Formula, Case, Method, Remark, Result
the aqueous cleavage of the Si-Ge bond of Si(OH)3-GeH3 (a cluster model of SiGe) by HF2⁻, "3 further explicit waters, etchant at 1 mol/L, associative path", PBE0-D3(BJ)/SMD//B3LYP-D4, this method missed its lab check, "Gibbs free energy of the second intermediate (bond cleaved, new group on the central atom) relative to the separated reactants at 25 °C 10.8 kJ mol⁻¹"
aqueous cleavage of the Si-O bond of SiF3-OB(OH)3⁻ (a cluster model of borosilicate glass) by HF with H3O⁺, "reactants plus 3 explicit H2O, preformed etchant complex conc. 1 M, associative mechanism", ωB97M-V/C-PCM//B3LYP-D4, this method missed its lab check, "relative free energy at 25 °C of the adduct formed as the second intermediate, with the sum of the isolated reactants set to zero -55.0 kJ mol⁻¹"